1. MgCo2AsP in No. 42: PBEsol+DMFT largest screened d-shell local moment in the paramagnetic phase 0.209 μB, largest equal-time local magnetic moment of any d shell 1.353 μB, quasi-particle mass in units of the bare band mass 1.379
2. CaCr2O6 in C2/m, Sc substituting for Ca, 1 in 4: PBEsol+DMFT largest screened d-shell local moment in the paramagnetic phase 1.546 μB, largest equal-time local magnetic moment of any d shell 2.119 μB
3. FePt2 in P-62m: PBEsol+DMFT largest screened d-shell local moment in the paramagnetic phase 2.787 μB, largest equal-time local magnetic moment of any d shell 2.954 μB
4. 1T-niobium disulfide: PBEsol+DMFT largest screened d-shell local moment in the paramagnetic phase 0.165 μB, largest equal-time local magnetic moment of any d shell 1.674 μB
5. FeIr2Pd in No. 166: PBEsol+DMFT largest screened d-shell local moment in the paramagnetic phase 1.538 μB, largest equal-time local magnetic moment of any d shell 2.261 μB, quasi-particle mass in units of the bare band mass 2.182
6. Mn6ZnGeN2 in No. 123, neutral Zn-on-Ge antisite, 40-atom supercell: PBEsol+DMFT largest screened d-shell local moment in the paramagnetic phase 3.128 μB, largest equal-time local magnetic moment of any d shell 3.388 μB
7. MgNbCo2(110) surface in No. 123, 4.3 Å thick layer: PBEsol+DMFT largest screened d-shell local moment in the paramagnetic phase 0.201 μB, largest equal-time local magnetic moment of any d shell 1.763 μB, quasi-particle mass in units of the bare band mass 1.353
8. Ti2VMo2 in R-3m, (0001) surface, 4.5 Å film: PBEsol+DMFT largest screened d-shell local moment in the paramagnetic phase 0.248 μB, largest equal-time local magnetic moment of any d shell 1.825 μB, quasi-particle mass in units of the bare band mass 1.215